First-principles data

[revPBE0] As4Se2S3 in C2/c, [100] axis strained uniaxially by -2.4%: computed minimum direct band gap = 2.187 eV, median photon energy of the optical transitions = 5.529 eV